{"compound": "Ti4Co7Ge6", "space_group": "Im-3m", "system": "neutral Ti-on-Co antisite (6-fold site), 34-atom cell, from the pure elements", "method": "PBEsol", "remark": "doubtful: it includes the strain energy of another functional's geometry", "defect formation energy [eV]": 1.7}
{"compound": "Zn2ZrTiO6", "space_group": "No. 12", "method": "r2SCAN+D3(BJ)", "remark": "doubtful: the cell and its end members may not have kept one structure", "energy of mixing from ZnZrO3 and ZnTiO3 in the C2/m structure [meV/atom]": 24.92}